DFT results

tetraphosphorus pentasulfide (P2_1/m) (+1.5% [001] uniaxial strain, lateral dimensions fixed) was studied in r2SCAN+D3(BJ) (remark: doubtful), where its electron effective mass m* equals 0.88 m0.
Hf3SnO8 (Pmm2) ([100] axis strained uniaxially by +2%) was studied in PBE, where its electron effective mass m* equals 0.44 m0.
Within mBJ, Ca3ZnS4 (Pm-3m) is found to have an electron effective mass m* of 0.21 m0.
Within PBE, Zn3Ga2O6 (R3m) (sheared by +1.5% between the [11-20] and [1-100] axes) is found to have an electron effective mass m* of 0.17 m0.
Rb2CO3 (P63/mcm) was studied in r2SCAN, where its electron effective mass m* equals 0.50 m0.
Mg3Al2N4 (C2/c) was studied in PBEsol, where its electron effective mass m* equals 0.27 m0.
ordered WS1.75Se0.25 (P3m1) (pressure: 0.5 GPa) was studied in PBE+D3(BJ), where its electron effective mass m* equals 0.53 m0.
LaGaSc2O6 (R3) (-3.6% (10-10) biaxial strain) was studied in PBE (remark: doubtful), where its electron effective mass m* equals 2.36 m0.
Within PBE+U, ordered PbZr0.5Ti0.5O3 (Amm2) is found to have an electron effective mass m* of 0.33 m0.
Within PBEsol, silver tantalate (R-3c) ([0001] axis strained uniaxially by +1.5%) is found to have an electron effective mass m* of 0.45 m0.
Within LDA (VWN), diamond (carbon) ((001) biaxial strain, ε_∥ = -3%, ε_⊥ = 0) is found to have an electron effective mass m* of 0.40 m0. In the lab, unstrained C (diamond, Fd-3m) shows an electron mass of 0.386 m_e (single crystal, conductivity, time-resolved cyclotron resonance).
Within optB88-vdW, ordered W0.5Mo0.5Te2 (Pmma) is found to have an electron effective mass m* of 0.63 m0.